Calculations on AgZn5Ga4 (space group R-3m, #166) with HSE12s yield a calculated band gap of 0.00 eV.